DFT results

Within MACE-MPA-0+D3(BJ) (machine-learned potential), Ge3 N8 Si1 Sn2 (space group #5) (+2.4% biaxial strain in the (001) plane) is found to have a volume of 12.7 Å³/atom.
Within PBE+D3(BJ), YMoSe3 (space group P3m1) (+0.75% uniaxial strain along [11-20]) is found to have a volume of 25.8 Å³/atom.